According to hybrid DFT (HSE06), the (11-20) surface plane of Ga3BN2P2 in P3m1, no. 156 (8.3 Å thick layer) (remark: doubtful: it includes the strain energy of another functional's geometry) has a surface energy of 0.4 J/m².

At the r2SCAN+SOC level, the (10-10) surface plane of Ga3Rh2RuSc3 in P-62m, no. 189 (6.3 Å thick layer) (remark: doubtful: it includes the strain energy of another functional's geometry) shows a surface energy of 1.8 J/m².

According to PET-OMat-S+D3(BJ) (machine-learned potential), the (11-20) surface plane of hexagonal perovskite cesium vanadium trichloride (10.8 Å thick layer) (remark: not the ground state) has a surface energy of 0.3 J/m².

According to DFT (r2SCAN), the (100) surface plane of Sn4PbSeTe4 in I4/mmm, no. 139 (6.6 Å thick layer) has a surface energy of 0.4 J/m².

According to DFT (PBEsol), the (010) surface of ScFeCo2Sb2 in Pmn21 (8.2 Å film) has a surface energy of 1.6 J/m².

According to r2SCAN+D3(BJ), the (11-20) surface of ZnBi2O6 in P-31m (10.9 Å film) has a surface energy of 1.2 J/m².

According to DFT (PBEsol), the (010) surface of PtNi3 in C2/m (7.8 Å film) has a surface energy of 2.5 J/m².

At the DFT (PBEsol) level, the (010) surface of Ca3In3Sn2 in Cmcm (11.6 Å film) shows a surface energy of 0.5 J/m².

At the hybrid DFT (HSE06) level, the (100) surface plane of BiIn3Te4 in I4/mmm, no. 139 (9.4 Å thick layer) (remark: doubtful: it includes the strain energy of another functional's geometry) shows a surface energy of 0.2 J/m².

At the HSE12s level, the (10-10) surface plane of ZrTaCSn in P-3m1, no. 164 (11.4 Å thick layer) (remark: doubtful: it includes the strain energy of another functional's geometry) shows a surface energy of 2.5 J/m².

At the hybrid DFT (HSE06) level, the (010) surface plane of Ca5As4P4 in C2/m, no. 12 (6.0 Å thick layer) shows a surface energy of 0.6 J/m².

According to HISS, the (110) surface plane of orthorhombic dimolybdenum carbide (7.4 Å thick layer) (remark: doubtful: it includes the strain energy of another functional's geometry) has a surface energy of 3.2 J/m².

At the hybrid DFT (HSE06) level, the (110) surface plane of strontium orthostannate in Cmce, no. 64 (7.8 Å thick layer) shows a surface energy of 1.1 J/m².

According to r2SCAN+SOC, the (110) surface plane of Zn2AuLa3 in P4/mmm, no. 123 (10.5 Å thick layer) (remark: doubtful: it includes the strain energy of another functional's geometry) has a surface energy of 0.8 J/m².

According to DFT (r2SCAN), the (001) surface plane of CoIr in I41/amd, no. 141 (9.3 Å thick layer) (remark: doubtful: it includes the strain energy of another functional's geometry) has a surface energy of 2.8 J/m².

According to MACE-MPA-0 (machine-learned potential), the (100) surface plane of Ga5Zn2Ag4 in C2/m, no. 12 (9.5 Å thick layer) has a surface energy of 0.5 J/m².

According to DFT (r2SCAN), the (111) surface plane of Sn2Sc6N in Fm-3m, no. 225 (15.4 Å thick layer) has a surface energy of 1.2 J/m².

At the hybrid DFT (HSE06) level, the (110) surface plane of BiSn6Ni in C2/m, no. 12 (3.4 Å thick layer) (remark: doubtful: it includes the strain energy of another functional's geometry) shows a surface energy of 0.6 J/m².

At the hybrid DFT (HSE06) level, the (11-20) surface plane of InCdTlBr6 in P312, no. 149 (3.5 Å thick layer) shows a surface energy of 0.1 J/m².

According to r2SCAN+rVV10, the (110) surface plane of AlAg4Au5 in P4/mmm, no. 123 (6.2 Å thick layer) (remark: doubtful: it includes the strain energy of another functional's geometry) has a surface energy of 1.3 J/m².

At the hybrid DFT (HSE06) level, the (001) surface plane of Ru6V5Mg in Immm, no. 71 (6.3 Å thick layer) (remark: doubtful: it includes the strain energy of another functional's geometry) shows a surface energy of 3.0 J/m².

According to HISS, the (100) surface plane of SnHfSc in P4/nmm, no. 129 (8.4 Å thick layer) (remark: doubtful: it includes the strain energy of another functional's geometry) has a surface energy of 1.7 J/m².

At the DFT (PBEsol) level, the (010) surface plane of CuScSrTe3 in P21/m, no. 11 (10.5 Å thick layer) shows a surface energy of 0.6 J/m².

At the SevenNet-l3i5 (machine-learned potential) level, the (101) surface of Nb3Pd2 in I4/mmm (11.0 Å film) shows a surface energy of 1.8 J/m².